Within HSE12s, Sn2Ir2Mg (#129) is found to have a structural energy difference relative to the P-3m1 form of 205.5 meV per atom.
V2TiSrO8 (#164) (relaxed from P-3) was studied in r2SCAN, where its structural energy difference relative to the P-3m1 form equals 0.00 meV per atom.
Within rev-vdW-DF2, MgTe (Fm-3m) (remark: doubtful: two programs disagree under rev-vdW-DF2) is found to have a structural energy difference relative to the P-3m1 form of -26.95 meV per atom.
Within MS0, nickel dioxide (#136) (remark: doubtful: it includes the strain energy of another functional's geometry) is found to have a structural energy difference relative to the P-3m1 form of 122.5 meV per atom.
Within PET-OMat-S (machine-learned potential), ZnAs2 (Pa-3) is found to have a structural energy difference relative to the P-3m1 form of 32.51 meV per atom.
GaCoMoC (#186) was studied in HISS, where its structural energy difference relative to the P-3m1 form equals -8.92 meV per atom.
Within AM05, Ge3Sn4 (#161) (remark: doubtful: it includes the strain energy of another functional's geometry) is found to have a structural energy difference relative to the P-3m1 form of 20.80 meV per atom.
Sn3Se2Te (#36) was studied in HSE06 (remark: doubtful: it includes the strain energy of another functional's geometry), where its structural energy difference relative to the P-3m1 form equals 59.36 meV per atom.
Al2AuPd (#123) was studied in WC (remark: doubtful: it includes the strain energy of another functional's geometry), where its structural energy difference relative to the P-3m1 form equals -89.40 meV per atom.